{"compound": "a-InGaZnO₄ at a low density of 5.53 g/cm³", "system": "O atom (bonded to 1 In, 1 Ga and 2 Zn; 3.66 Å from the defect) at interstitial H (charge -1; as H on metal; nearest metals Zn at 1.8 Å, In at 1.9 Å, Zn at 2.5 Å, Ga at 2.8 Å and In at 3.1 Å)", "method": "r²SCAN", "remark": "not checked against measurements; a learned potential made the glass; usually not the lowest form at this charge; without the cell's charged background, about 0.2 eV higher per unit of positive charge; with the core hole its sign may differ", "O 1s binding energy shift without final-state effects, relative to the O average in the defect-free film [eV]": -0.16, "initial-state O 1s core-level binding energy shift relative to the same atom in the defect-free structure [eV]": -0.10}